Simulation summary

Formula  Symmetry  Case  Method  Remark  Result
ZnTaReON3  P-4m2  (110) surface  r²SCAN  may be polar  specific surface energy 1.6 J/m^2
V5W4S  Cmcm  -  r²SCAN  -  bulk modulus K 240 GPa
monoclinic Ge2SmY  P21/m, #11  -  r²SCAN  -  heat of formation -1.0 eV/atom
rhombohedral Bi6IrO12  R-3, #148  -  r²SCAN  -  maximum atomic magnetic moment μ_max 1.01 μB; saturation magnetisation μ_0M_s 0.00 T; energy of the lowest non-ferromagnetic order relative to the ferromagnetic state -83 meV per magnetic atom